DFT results

The reaction GeH2(g) + Cl* → GeH2Cl* (insertion in a surface bond) at a surface Si atom on Si(001)-2x1:Cl (cell cross-section 2.36 nm² parallel to the surface) was studied in ωB97M-V//r2SCAN+rVV10 (remark: not checked against measurements), where its adsorption energy prior to reaction, negative for binding equals -0.38 eV and its reaction energy relative to the separated reactants equals -1.71 eV.